First-principles data

crystal & space group & functional & Debye temperature from elastic constants [K] & measured \\
\hline
VNbN2 & P-3m1 & DFT (LDA) & 837.1 & - \\
bcc Fe & Im-3m & optB88-vdW & 487.3 & Debye temperature 467 K (α, bulk) \\
ordered Sc$_{0.25}$Ga$_{0.25}$Al$_{0.5}$N & P3m1 & DFT-PBE & 637.9 & - \\
In$_2$N$_5$Sc$_2$Y & Imm2 & DFT (LDA) & 613.4 & - \\